When a (010)-oriented film of AlZnZr₂ (about 8 Å thick, orientation given in the ordered crystal's axes, with gallium in place of the outermost aluminum) is calculated with optPBE-vdW, the density of states within about 0.2 eV of the Fermi level is 1.298 states/eV per atom.
When Al₂Cu₄Ti₃ (P-3m1) is calculated with PBEsol, the density of states within about 0.2 eV of the Fermi level is 0.563 states/eV per atom, the spin polarisation near the Fermi level is 25.42 %, the shear modulus (Hill average) is 60.55 GPa, the Young's modulus (Hill average) is 159.0 GPa, the elastic constant C11 is 246.8 GPa and the elastic constant C12 is 105.8 GPa.
We ran r²SCAN on the AsLaPt(11-20) surface (P-6m2) (4.3-Å-thick slab) and found that its density of states within about 0.2 eV of the Fermi level is 0.465 states/eV per atom.
We ran HSE12s on the (110) surface of YScZnIn (F-43m) (5.0 Å film) and found that its density of states within about 0.2 eV of the Fermi level is 1.063 states/eV per atom.
When the GaPSbSr₂(100) surface (P2₁/m) (7.0-Å-thick slab) is calculated with PBEsol, the density of states within about 0.2 eV of the Fermi level is 0.299 states/eV per atom.
When the (100) surface of Zr2AgAl2 (P4/mbm) (6.6 Å film) is calculated with PBEsol, the density of states within about 0.2 eV of the Fermi level is 1.047 states/eV per atom.
When the BiCs₂F₆(10-10) surface (P-3m1) (5.6-Å-thick slab) is calculated with r²SCAN (remark: doubtful: the average over energy may be far from the value at the Fermi level itself, and can even change the other way), the density of states within about 0.2 eV of the Fermi level is 0.570 states/eV per atom.
When a (101)-oriented film of Bi₂Ti (about 9 Å thick, with antimony in place of the outermost bismuth) is calculated with mBEEF, the density of states within about 0.2 eV of the Fermi level is 0.661 states/eV per atom.
We ran TM on the HfRuSb(110) surface (F-43m) (4.4-Å-thick slab) and found that its density of states within about 0.2 eV of the Fermi level is 1.153 states/eV per atom.
When the IrPtSn₄(101) surface (P4/mmm) (14.8-Å-thick slab) is calculated with HSEsol, the density of states within about 0.2 eV of the Fermi level is 0.229 states/eV per atom.
We ran vdW-DF-cx on the Au₄LaMgZn₂(10-10) surface (R-3m) (6.4-Å-thick slab) and found that its density of states within about 0.2 eV of the Fermi level is 0.471 states/eV per atom.
When the In₅Sr(10-10) surface (P6/mmm) (4.5-Å-thick slab) is calculated with LDA (remark: doubtful), the density of states within about 0.2 eV of the Fermi level is 0.596 states/eV per atom.